Computed values

Li3Cs3Sb2 (space group #166) / DFT-PBEsol (remark: without LO-TO splitting) / ω_max(Γ) 446 1/cm
CrV3Ti2 (space group #166) / DFT-PBEsol (remark: without LO-TO splitting) / ω_max(Γ) 359 1/cm